With DFT-r2SCAN, we obtain for hexagonal YZrRe3Os (P-6m2) a calculated bandgap energy of 0.00 eV.

Calculations on orthorhombic Mn2TiO5 (Cmc21) with DFT-HSE06 yield a formation energy per atom of -2.34 eV atom⁻¹.

With DFT-r2SCAN, we obtain for Zn2SeS (R3m) a compression modulus of 71 GPa.

With DFT-r2SCAN, we obtain for the (130) surface of orthorhombic CeZnZr3N6 (Cmc21) a specific surface energy of 1.18 J/m².

Calculations on barite (barium sulfate) with DFT-PBEsol yield a ρ of 4.53 g/cm3 and an energy relative to competing phases of -151 meV/atom. Experimentally, it has a density of 4.48 g/cm³ (barite, 299 K, X-ray).

Calculations on trigonal samarium oxide (P-3m1) with DFT-HSE06 (remark: 4f levels left out) yield a calculated Eg (direct) of 5.91 eV. Experimentally, Sm2O3 (cubic, Ia-3) has a band gap of 5.0 eV.

Calculations on rhombohedral TiGeO3 (R-3) with DFT-r2SCAN yield a net magnetization of 0.00 Bohr magnetons per atom.

Calculations on BaSbF7 (P-1) with DFT-r2SCAN yield a ρ of 4.88 g/cm3, an energy relative to competing phases of -28 meV/atom and a cohesive energy Ec of 4.33 eV atom⁻¹.

Calculations on tetragonal TiTa2Sn (P4/nmm) with DFT-r2SCAN yield a formation energy per atom of -0.04 eV atom⁻¹.

Calculations on La2CoHfO6 (P21/c) with r²SCAN+U+rVV10, with HSE06's ε∞ yield a top of the phonon spectrum at Γ with the LO–TO correction applied of 701 cm-1.

Calculations on hexagonal Li2Co12Ni7 (P-6) with DFT-r2SCAN yield a formation energy per atom of 0.06 eV atom⁻¹.

With DFT-HSE06, we obtain for hexagonal Ba3PoS2 (P63/mmc) a calculated bandgap energy of 1.83 eV.

Calculations on the (110) surface of VW4Ge2Si (I4/mcm) with DFT-PBEsol yield a specific surface energy of 2.25 J/m².

With DFT-r2SCAN, we obtain for tetragonal LaAuAl6 (P4/mmm) a ρ of 5.14 g/cm3, an energy relative to competing phases of 33 meV/atom, a cohesive energy Ec of 4.03 eV atom⁻¹ and an electronic DOS g(EF) of 0.24 per eV per atom.

Calculations on the (11-28) surface of hexagonal MgTaAs2 (P63/mmc) with DFT-r2SCAN yield a work function of 4.42 eV.

Calculations on rhombohedral Sc3TiTa4C8 (R-3m) with DFT-r2SCAN yield a volume per atom of 11.4 A^3/atom.

With DFT-r2SCAN, we obtain for tetragonal Ni11Ru11Al20Te2 (P-4m2) a volume per atom of 13.6 A^3/atom.

Calculations on tetragonal Mg2RhCuSb2 (I-42d) with r²SCAN+rVV10 yield a calculated bandgap energy of 0.00 eV.

Calculations on tetragonal RbGaTe2 (I-42d) with DFT-PBEsol yield a volume per atom of 36.6 A^3/atom.

Calculations on tetragonal GaZr4Sn3Te2Se2 (P-42m) with DFT-r2SCAN yield a ρ of 7.38 g/cm3, an energy relative to competing phases of 29 meV/atom, a cohesive energy Ec of 4.64 eV atom⁻¹ and an electronic DOS g(EF) of 0.22 per eV per atom.

Calculations on tetragonal Fe3Ni2Sb4 (P42/m) with DFT-r2SCAN yield a net magnetization of 0.00 Bohr magnetons per atom.

Calculations on rhombohedral germanium selenide (R-3m) with r²SCAN+D4 yield a ρ of 5.24 g/cm3 and an energy relative to competing phases of -8 meV/atom. In the lab, GeSe (orthorhombic, Pnma) shows a density of 5.52 g/cm³.

Calculations on Zn3N2 (C2/m) with DFT-r2SCAN yield a compression modulus of 125 GPa.

Calculations on tetragonal BaHfP2 (P4/nmm) with DFT-r2SCAN yield a formation energy per atom of -1.32 eV atom⁻¹.